{"compound": "cubic Hf3N4", "system": "neutral N_i center, 28-atom cell", "method": "SCAN", "M_tot per cell [μ_B]": 1, "largest on-site spin moment [μ_B]": 0.246}
{"compound": "quadruple perovskite LaFe4Cu3O12", "system": "neutral Cu_Fe center, 40-atom cell", "method": "HSE12s", "remark": "doubtful: the run may have ended in a false, metastable or unconverged electronic or spin state", "M_tot per cell [μ_B]": 25}